compound & space group & functional & minimum plasma frequency over polarization directions [eV] & solar absorptivity of a planar surface [%] & localized surface plasmon resonance quality factor −ε$_1$/ε$_2$ at 633 nm & reflectance (633 nm) [%] \\
\hline
Li$_2$BC & P6$_3$/mmc, no. 194 & r2SCAN+rVV10 & 2.73 & 39 & 5.37 & 66 \\